With r2SCAN meta-GGA, we obtain for the (110) CaCu2O4 surface [I41/a] (terminated by half a plane of Ca, with O beneath, from the bulk band edges) an E_vac − E_VBM of 5.90 eV.
With r2SCAN meta-GGA, we obtain for the (001) surface of Sr2NdBiO6 [P21/c] (ending in O over 2 Sr, from the bulk band edges) (remark: 4f levels left out) an E_vac − E_VBM of 4.69 eV.
With HSE06 hybrid DFT, we obtain for the (201) Mg4MnO5 surface [C2/m] (terminated by half a plane of O, with Mg and O beneath, from the bulk band edges) an E_vac − E_VBM of 4.73 eV.
With HSE06 hybrid DFT, we obtain for the (010) surface of Ca(H2PO4)2·H2O [P-1] (ending in H over half a plane of O, H, O, H and O, from the bulk band edges) an E_vac − E_VBM of 8.68 eV.
Calculations on the (100) Ge5Si11 surface [Cm] (Ge2Si2-terminated, with GeSi3 and Ge2Si2 beneath, from the bulk band edges) with HSE06 hybrid DFT yield an E_vac − E_VBM of 5.10 eV.
Calculations on the (11-20) facet of europium perchlorate (Eu(ClO4)3) [P63/m] (O-terminated, with 2 O, half a plane of Cl2O2, 2 O, Cl, 2 O and Cl beneath, from the bulk band edges) with HSE06 hybrid DFT yield an E_vac − E_VBM of 10.57 eV.
Calculations on the (110) Cu2In2SeS3 surface [C2] (Cu-terminated, with S beneath, from the bulk band edges) with r2SCAN meta-GGA yield an E_vac − E_VBM of 5.29 eV.
With HSE06 hybrid DFT, we obtain for the (33-1) Zn3TeS2 surface [Cc] (Zn2TeS2-terminated, with Zn beneath, from the bulk band edges) an E_vac − E_VBM of 6.10 eV.
With r2SCAN meta-GGA, we obtain for the (011) ScVPt2Sn2 surface [Pmn21] (terminated by ScPt0.5 (out of ScPtSn), with Sn beneath, from the bulk band edges) an E_vac − E_VBM of 3.33 eV.
Calculations on the (111) SrCa5O6 surface [C2/m] (Ca2O2-terminated, with Ca2O2 beneath, from the bulk band edges) with r2SCAN meta-GGA yield an E_vac − E_VBM of 4.50 eV.
Calculations on the (100) GeSi3 surface [P-4m2] (terminated by half a plane of Si, with GeSi beneath, from the bulk band edges) with r2SCAN meta-GGA yield an E_vac − E_VBM of 5.24 eV.
With HSE06 hybrid DFT, we obtain for the (001) SrCaSi surface [Pnma] (Sr-terminated, with Si beneath, from the bulk band edges) an E_vac − E_VBM of 2.57 eV.